First-principles data

According to rev-vdW-DF2, Zr₄N₄BrClI₂ in C2, monoclinic has a total-energy difference E − E(ordered Fmm2) of -7.570 meV atom⁻¹.

According to GGA-PBEsol, PbHg₃S₂Se₂ in Pmm2, orthorhombic (Amm2-ordered) has a total-energy difference E − E(ordered Fmm2) of 9.560 meV atom⁻¹ and a harmonic average of the effective mass of holes over crystal directions of 1.866 m_e.

According to GGA-PBEsol, Na₄C₄P₃N in Pmm2, orthorhombic has a total-energy difference E − E(ordered Fmm2) of -18.11 meV atom⁻¹.

At the MEAM (force field) level, Cr₃FeCo₄ in Pmm2, orthorhombic shows a total-energy difference E − E(ordered Fmm2) of -0.872 meV atom⁻¹.